Calculated properties

According to r2SCAN, ScNb2Ru3 in P4/mmm has an imaginary part of the interband dielectric function at 3 eV of 28 and an imaginary part of the interband dielectric function at 5 eV of 18. At the r2SCAN level, SnPt2Sb in P-6m2, no. 187 shows a first-neighbor distance r(Pt–Pt) of 2.74 Å, a closest Pt–Sb contact distance of 2.77 Å and a closest Pt–Sn contact distance of 2.77 Å.